Calculated properties

Within binary-encounter-Bethe (BEB) theory on G0W0 levels//ωB97X-D3(BJ), gaseous WH2F3 (name: trifluorodihydridotungsten) (remark: not checked against measurements) is found to have a peak total electron-impact ionization cross section of 9.00 Å² and an electron energy at the peak of the ionization cross section of 100 eV.
Within binary-encounter-Bethe (BEB) theory on G0W0 levels//ωB97X-D3(BJ), gaseous ScCl3(NHMe2) (name: trichloro(dimethylamine)scandium) (remark: not checked against measurements) is found to have a peak total electron-impact ionization cross section of 22.2 Å² and an electron energy at the peak of the ionization cross section of 71 eV.
gaseous GaMeEt (name: ethyl(methyl)gallium) was studied in binary-encounter-Bethe (BEB) theory on Hartree-Fock orbitals with an ωB97M-V threshold (remark: this method missed its lab check), where its peak total electron-impact ionization cross section equals 12.1 Å².
gaseous Hf(tBu)(OMe)3 (name: (tert-butyl)trimethoxohafnium) was studied in binary-encounter-Bethe (BEB) theory on G0W0 levels//ωB97X-D3(BJ) (remark: not checked against measurements), where its peak total electron-impact ionization cross section equals 32.0 Å² and its electron energy at the peak of the ionization cross section equals 76 eV.
gaseous MoO2Cl2 (name: dichlorodioxomolybdenum) was studied in binary-encounter-Bethe (BEB) theory on G0W0 levels//ωB97X-D3(BJ) (remark: not checked against measurements), where its peak total electron-impact ionization cross section equals 13.3 Å² and its electron energy at the peak of the ionization cross section equals 82 eV.
gaseous B2Cl4 (name: diboron tetrachloride) was studied in binary-encounter-Bethe (BEB) theory on G0W0 levels//ωB97X-D3(BJ) (remark: this method missed its lab check), where its peak total electron-impact ionization cross section equals 16.6 Å².
Within binary-encounter-Bethe (BEB) theory on G0W0 levels//ωB97X-D3(BJ), gaseous IrCl2 (name: iridium dichloride) (remark: not checked against measurements) is found to have a peak total electron-impact ionization cross section of 12.7 Å² and an electron energy at the peak of the ionization cross section of 70 eV.
gaseous Cu(acac)(PMe3) (name: (acetylacetonato)(trimethylphosphine)copper) was studied in binary-encounter-Bethe (BEB) theory on G0W0 levels//ωB97X-D3(BJ) (remark: not checked against measurements), where its peak total electron-impact ionization cross section equals 33.9 Å² and its electron energy at the peak of the ionization cross section equals 80 eV.
Within binary-encounter-Bethe (BEB) theory on Hartree-Fock orbitals with an ωB97M-V threshold, gaseous SbCl3(thf) (name: trichloro(tetrahydrofuran)antimony) (remark: this method missed its lab check) is found to have a peak total electron-impact ionization cross section of 23.9 Å².
Within binary-encounter-Bethe (BEB) theory on G0W0 levels//ωB97X-D3(BJ), gaseous SeEtCl (name: chloro(ethyl)selenium) (remark: this method missed its lab check) is found to have a peak total electron-impact ionization cross section of 13.9 Å².
gaseous SiCpCl2 (name: dichloro(cyclopentadienyl)silicon) was studied in binary-encounter-Bethe (BEB) theory on G0W0 levels//ωB97X-D3(BJ) (remark: this method missed its lab check), where its peak total electron-impact ionization cross section equals 21.9 Å².